Calculated properties

At the HSE06 ΔSCF on r2SCAN geometries level, an Al-on-N antisite defect in AlN (charge +4, atom: Al with 4 N at 2.05 to 2.14 Å and 5 Al at 2.45 to 2.49 Å, part of the defect) (remark: such values missed their lab check, which had only other elements; metastable, as the same atoms form a lower defect) shows an Al 2p core-electron binding energy shift (ΔCEBE) relative to the pristine lattice of 3.28 eV. According to r2SCAN ΔSCF, an Al–Ca defect pair (Al_Zr–Ca_Zr) in m-O₂Zr (charge -3, atom: Al with 6 O at 1.83 to 2.12 Å, part of the defect) (remark: such values missed their lab check, which had only other elements) has a ΔEB(Al 2p) relative to Al_Zr (q = -1) of -0.59 eV, an Al 2p BE shift due to initial-state effects, relative to the Al-on-Zr defect at q = -1 of -0.61 eV and an Al 2p XPS shift due to final-state effects (referenced to aluminum substituting for zirconium in the -1 charge state) of 0.02 eV. According to PBEsol ΔSCF on HSE06 geometries, an Al atom (bonded to 5 O at 1.83 to 1.93 Å and 1 F at 2.08 Å; bonded to the added F; 1.2 Å into the amorphous Al2O3 from the interface) at W on Ga's site with added F (charge +2; at the interface) in a stack of non-crystalline Al₂O₃ layer over a non-crystalline InGaZnO₄ underlayer (remark: atoms' shifts narrowly missed their lab check; one small model of the interface; includes a wider rearrangement of the stack; atoms move off their sites; the frozen core made Al's shifts 12% off in test molecules) has an Al 2p chemical shift relative to the same atom in the absence of the defect of 0.73 eV, an initial-state component of the Al 2p CLS vs. the same atom in the defect-free cell of 0.65 eV and a final-state term of ΔEB(Al 2p) relative to the same atom in the defect-free model of 0.08 eV. According to r2SCAN ΔSCF on HSE06 geometries, an Al atom (bonded to 3 O at 1.79 to 1.81 Å and 1 Al at 2.46 Å; 1.6 Å from the defect's centre; 6.9 Å into the amorphous Al2O3 from the other interface) at an O vacancy (charge 0; 6.7 Å into the amorphous Al2O3 from the interface) in a stack of Al2O3 on Si(001) (remark: atoms' shifts narrowly missed their lab check; one small model of the interface; includes a wider rearrangement of the stack; the frozen core made Al's shifts 12% off in test molecules) has an Al 2p BE shift (reference: mean peak position inside the amorphous Al₂O₃, defect absent) of -1.36 eV. According to HSE06 ΔSCF on r2SCAN geometries, an Al–Ti defect pair (Al_Si–Ti_Hf) in HfO₄Si (space group I4₁/amd, no. 141) (charge -1, atom: Al with 4 O at 1.72 to 1.75 Å, part of the defect) (remark: such values missed their lab check, which had only other elements) has a ΔEB(Al 2p) relative to Al_Si (q = -1) of 0.19 eV. At the PBEsol ΔSCF on HSE06 geometries level, an Al atom (bonded to 3 O at 1.75 to 1.77 Å and 1 H at 1.75 Å; bonded to the added H; 0.5 Å into the amorphous Al2O3 from the interface) at an O vacancy with added H (charge +1; 0.9 Å into the amorphous Al2O3 from the interface) in a stack of amorphous-Al₂O₃/β-Ga₂O₃(2̄01) stack (remark: atoms' shifts narrowly missed their lab check; one small model of the interface; the glass has partly ordered; the frozen core made Al's shifts 12% off in test molecules) shows an Al 2p chemical shift relative to the same atom in the absence of the defect of 0.59 eV, an initial-state component of the Al 2p CLS vs. the same atom in the defect-free cell of 0.80 eV and a final-state term of ΔEB(Al 2p) relative to the same atom in the defect-free model of -0.21 eV. According to r2SCAN ΔSCF on HSE06 geometries, an Al atom (bonded to 1 H at 1.78 Å, 3 O at 1.83 to 2.17 Å and 1 N at 1.91 Å; 1.9 Å from the defect's centre; 1.1 Å into the amorphous Al2O3 from the interface at the N face (000-1) of Al0.25Ga0.75N) at an O vacancy (charge 0; 1.7 Å into the amorphous Al2O3 from the interface at the N face (000-1) of Al0.25Ga0.75N) in a stack of Al2O3 on Al0.25Ga0.75N(0001) (remark: atoms' shifts narrowly missed their lab check; one small model of the interface; the glass has partly ordered; atoms move off their sites; a bond of the stack has broken; the frozen core made Al's shifts 12% off in test molecules) has an Al 2p chemical shift relative to the same atom in the absence of the defect of 0.35 eV. At the r2SCAN ΔSCF on HSE06 geometries level, an Al atom (bonded to 3 N at 1.85 Å; 2.1 Å from the defect's centre; 1.4 Å into the Al0.25Ga0.75N from the interface at the Ga face (0001) of GaN) at an N vacancy (charge +1; 3.5 Å into the Al0.25Ga0.75N from the interface at the Ga face (0001) of GaN) in a stack of coherent epitaxial film of Al₀.₂₅Ga₀.₇₅N on the (0001) surface of GaN (remark: atoms' shifts narrowly missed their lab check; one small model of the interface; the alloy is an ordered stand-in; the frozen core made Al's shifts 12% off in test molecules) shows a ΔEB(Al 2p) with respect to the mean EB inside the Al₀.₂₅Ga₀.₇₅N without the defect of 0.84 eV. At the r2SCAN ΔSCF on HSE06 geometries level, an Al atom (bonded to 3 O at 1.70 to 1.80 Å and 1 In at 2.79 Å; 1.9 Å from the defect's centre; 2.6 Å into the amorphous Al2O3 from the interface) at an O vacancy (charge 0; 0.8 Å into the amorphous Al2O3 from the interface) in a stack of Al₂O₃ on In₀.₅Ga₀.₅As(001) (cation-term.) (remark: atoms' shifts narrowly missed their lab check; one small model of the interface; the alloy is an ordered stand-in; atoms move off their sites; the frozen core made Al's shifts 12% off in test molecules) shows an Al 2p BE shift (reference: mean peak position inside the amorphous Al₂O₃, defect absent) of -0.83 eV.